HSE06 on r2SCAN geometries predicts that a Ga atom (bonded to 5 O at 1.86 to 1.97 Å) in amorphous Ga-Zn-O with Ga:Zn = 1:1 (defect-free, melt-quenched sample 1) (remark: such values missed their lab check; a learned potential made the glass) has a nuclear quadrupole coupling constant C_Q of ⁷¹Ga of 13.8 MHz.
LAK on r2SCAN geometries gives a Ga atom (bonded to 4 O; 3.61 Å from the defect) at interstitial H (charge +1; as a hydroxyl; nearest metals In at 2.6 Å, Ga at 2.6 Å, In at 2.7 Å, Ga at 2.7 Å and Ga at 3.0 Å) in amorphous In-Ga-Zn oxide (In:Ga:Zn = 2:2:1) (remark: such values missed their lab check; a learned potential made the glass) a nuclear quadrupole coupling constant C_Q of ⁷¹Ga of 9.0 MHz.
r2SCAN predicts that a Ga atom (bonded to 4 O; 3.59 Å from the defect) at interstitial H (charge -1; as H on metal; nearest metals Zn at 1.7 Å, In at 1.9 Å, Zn at 2.9 Å, In at 2.9 Å and In at 3.4 Å) in amorphous InGaZnO$_4$ with a low mass density of 5.53 g cm⁻³ (remark: such values missed their lab check; a learned potential made the glass; usually not the lowest form at this charge; the sign means little, as η is near 1) has a nuclear quadrupole coupling constant C_Q of ⁷¹Ga of 13.3 MHz and an electric-field-gradient (EFG) asymmetry η of 0.97.
HSE06 on r2SCAN geometries predicts that a Ga atom (bonded to 4 O; 2.31 Å from the defect) at an O vacancy holding one H (charge +1; as H on metal; the missing O was bonded to 1 In and 3 Ga; nearest metals Ga at 1.6 Å, Ga at 2.3 Å, In at 2.4 Å, Ga at 2.5 Å and Ga at 3.1 Å) in amorphous In-Ga-Zn-O (In:Ga:Zn = 1:3:2) (remark: such values missed their lab check; a learned potential made the glass) has a nuclear quadrupole coupling constant C_Q of ⁷¹Ga of 38.3 MHz.
HSE06 on r2SCAN geometries predicts that a Ga atom (bonded to 5 O; 3.67 Å from the defect) at an O vacancy (charge +2; the missing O was bonded to 1 Ga and 3 Zn; nearest metals Zn at 2.2 Å, Zn at 2.4 Å, Ga at 2.7 Å, Zn at 2.9 Å and In at 3.5 Å) in amorphous In-Ga-Zn-O (In:Ga:Zn = 1:2:1) (remark: such values missed their lab check; a learned potential made the glass) has a nuclear quadrupole coupling constant C_Q of ⁷¹Ga of -10.8 MHz.
LAK on r2SCAN geometries gives a Ga atom (bonded to 4 O; 3.66 Å from the defect) at an O vacancy holding one H (charge +1; as H on metal; the missing O was bonded to 3 Ga; nearest metals Ga at 1.9 Å, Ga at 2.2 Å, Ga at 2.3 Å, Ga at 3.3 Å and Ga at 3.7 Å) in a-Ga$_2$O$_3$ (remark: such values missed their lab check; a learned potential made the glass; the sign means little, as η is near 1) a nuclear quadrupole coupling constant C_Q of ⁷¹Ga of 17.0 MHz.
r2SCAN predicts that a Ga atom (bonded to 4 O; 2.94 Å from the defect) at interstitial H (charge +1; as a hydroxyl; nearest metals Ga at 2.4 Å, Ga at 2.5 Å, In at 2.5 Å, Ga at 2.8 Å and Ga at 2.9 Å) in amorphous In-Ga-O with In:Ga = 1:5 (remark: such values missed their lab check; a learned potential made the glass) has a nuclear quadrupole coupling constant C_Q of ⁷¹Ga of 19.9 MHz and an electric-field-gradient (EFG) asymmetry η of 0.07.
HSE06 on r2SCAN geometries predicts that a Ga atom (neighbours O at 1.81, 1.87, 1.99 and 2.08 Å; H at 1.59 Å; nearest metal Ga at 3.04 Å; 1.58 Å from the defect) at an O vacancy holding one H (charge -1; as H on metal; the missing O was bonded to 3 In and 1 Ga; nearest metals Ga at 1.7 Å, In at 1.8 Å, In at 2.5 Å, Ga at 3.6 Å and Ga at 3.7 Å) in amorphous In-Ga oxide (In:Ga = 1:1) (remark: such values missed their lab check; a learned potential made the glass; metals trap two of the electrons, and in HSE06 such forms are almost never as stable as charge +1; the sign means little, as η is near 1) has a nuclear quadrupole coupling constant C_Q of ⁷¹Ga of 16.2 MHz and an electric-field-gradient (EFG) asymmetry η of 0.87.
LAK on r2SCAN geometries gives a Ga atom (bonded to 4 O; 2.49 Å from the defect) at interstitial H (charge +1; as a hydroxyl; nearest metals Ga at 2.4 Å, In at 2.5 Å, Ga at 2.5 Å, In at 2.5 Å and In at 2.6 Å) in amorphous In-Ga-O with In:Ga = 3:1 (remark: such values missed their lab check; a learned potential made the glass; the structure isn't a minimum in HSE06; the sign means little, as η is near 1) a nuclear quadrupole coupling constant C_Q of ⁷¹Ga of 7.9 MHz.
HSE06 on r2SCAN geometries gives a Ga atom (bonded to 4 O at 1.83 to 1.93 Å) in amorphous In-Ga-O with In:Ga = 2:1 (defect-free, melt-quenched sample 2) (remark: such values missed their lab check; a learned potential made the glass; the sign means little, as η is near 1) a nuclear quadrupole coupling constant C_Q of ⁷¹Ga of -17.2 MHz.
LAK on r2SCAN geometries gives a Ga atom (bonded to 4 O; 3.04 Å from the defect) at interstitial H (charge +1; as a hydroxyl; nearest metals In at 2.5 Å, In at 2.7 Å, Ga at 3.0 Å, In at 3.2 Å and In at 3.3 Å) in amorphous In-Ga-Zn-O (In:Ga:Zn = 1:4:1) (remark: such values missed their lab check; a learned potential made the glass) a nuclear quadrupole coupling constant C_Q of ⁷¹Ga of -16.6 MHz.